DFT results

Calculations on In2 O5 Pb2 (Immm, No. 71) with DFT-PBEsol yield a formation energy of -0.95 eV atom⁻¹. Calculations on V3Mn2ReCo3Pt3 (P-1) (-1.5% biaxial strain in the (100) plane) with PET-OMat-S (machine-learned potential) yield an elastic strain energy of 7.280 meV/atom and a mean in-plane stress (negative in compression) of -6.698 GPa. Calculations on Li1 Lu1 Ni1 Sn1 (F-43m, No. 216) with DFT-PBEsol yield a cell length a of 6.379 Å, a ρ_calc of 9.196 g/cm³ and an average nearest-neighbor distance ⟨d_NN⟩ of 2.762 Å. With HSE06+BSE, we obtain for F8 In1 Na5 (R-3m, No. 166) (initialized in the C2/m phase) a 50th-percentile optical transition energy of 11.56 eV. With SevenNet-0 (machine-learned potential), we obtain for Sr2ZrNbO6 (C2/m) a lowest ω_opt(Γ) (< 0 if imaginary) of 64.86 cm⁻¹. With DFT-PBEsol, we obtain for Ba1 Cu1 Zn2 (R-3m, No. 166) a formation energy of -0.13 eV atom⁻¹. With PET-OMAD-S (machine-learned potential), we obtain for GaAl4N2P3 (I-4m2) (+1% uniaxial strain along [001]) a mean atomic volume of 15.8 Å³/atom. With EAM (force field), we obtain for Al2 Ni3 Pd1 Ta2 (P3m1, No. 156) an elastic constant C44 of 26.28 GPa, a ν_H of 0.409, a polycrystalline longitudinal sound velocity of 3.905 km/s, a polycrystalline transverse sound velocity of 1.533 km/s and a Debye temperature derived from elastic moduli of 208.9 K. With LDA+SOC, we obtain for Bi1 Ni3 (I4/mmm, No. 139) a theoretical band gap of 0.00 eV. Calculations on Cd1 F6 V1 (Fm-3m, No. 225) ((001)-layered antiferromagnetic order) with hybrid DFT (HSE06) (remark: doubtful) yield a theoretical band gap of 3.25 eV. With MACE-MPA-0 (machine-learned potential), we obtain for Fe5 Ga1 (Cmmm, No. 65) a mean atomic volume of 12.2 Å³/atom. With WC, we obtain for Fe1 Mn1 Pb2 (P4/mmm, No. 123) a density of states within about 0.2 eV of the Fermi energy of 0.961 states/eV per atom, a Fermi-surface average of v_F of 3.302 10⁵ m/s, a spin polarization around the Fermi energy of -56.89 % and a maximum site-projected spin moment of 3.455 μ_B. With DFT-PBEsol, we obtain for Cd1 Cu2 La2 Zn1 (P-3m1, No. 164) a mean atomic volume of 21.5 Å³/atom. Calculations on Se4 V2 Zr1 (Cm, No. 8) with PBEsol+DMFT yield a largest paramagnetic-state d-shell local moment at long times of 2.883 μ_B and a largest instantaneous d-shell magnetic moment of 3.059 μ_B. With DFT-PBEsol, we obtain for C1 Ge1 (P-4m2, No. 115) (remark: doubtful: it relaxed to a cell whose proportions differ from the given one's by over 8%) a density of states within about 0.2 eV of the Fermi energy of 0.382 states/eV per atom. Calculations on Ba2 O6 Sc1 Ta1 (P4/mmm, No. 123) with DFT-PBEsol yield a formation energy of -3.27 eV atom⁻¹.